Q: What does r2SCAN+DMFT at 600 K with a fixed double counting, paramagnetic, from the conductivity under 0.5 eV give for tetragonal Mn$_{3}$Si [I$\bar{4}$]?
A: The DMFT plasma frequency from the optical conductivity below 0.5 eV is 3.60 eV.

Task: estimate the r²SCAN result for monoclinic Mn$_{2}$Er$_{2}$C$_{3}$ [C2/m].
Answer: mass density 8.77 g cm⁻³, energy above the convex hull of competing phases 23 meV atom⁻¹ and density of states at the Fermi level 0.34 per eV per atom